Computed values

Nd2HPO2 [Cmcm] by r2SCAN+D4 (remark: 4f levels left out) => calculated minimum direct energy gap 1.68 eV
cubic KO$_6$Sb$_2$Ta [Pa-3, No. 205], gap: G0W0, wavelength: 193, period: 100, width: 30, height: 150 by r2SCAN with the gap of G0W0 from r2SCAN, with independent particles => n (film, λ = 193 nm) 2.51, extinction coefficient κ of the film at a wavelength of 193 nm 0.97